* tetragonal ordered Mg0.5Zn0.5Te (space group P-4m2), vacant Zn site, growth conditions most conducive to defect formation: r2SCAN+rVV10 with HSE06 band edges (remark: further charges may be stable) formation energy with the Fermi level at midgap 1.07 eV
* tetragonal ordered AgGa0.5Al0.5Se2 (space group I-4), substitutional F impurity at the Se site, growth conditions most conducive to defect formation: r2SCAN+rVV10 with HSE06 band edges formation energy with the Fermi level at midgap 2.12 eV
* rhombohedral ordered Cd0.8Zn0.2Se (space group R3m), vacant Se site, 3a site at x = 0, y = 0, z = 0.45, growth conditions giving the lowest defect formation energy: r2SCAN+rVV10 with HSE06 band edges (remark: further charges may be stable) formation energy with the Fermi level at midgap 1.16 eV
* SrSnO3 (space group Imma), O vacancy, site 8g at 0.25 0.04 0.25, in the growth that favours it most: r2SCAN with HSE06 band edges (remark: further charges may be stable; The perfect crystal gains by a distortion that a defect or a carrier set off in another calculation, so it is probably unstable at 0 K, and these numbers are for the undistorted form) formation energy with the Fermi level at midgap -0.45 eV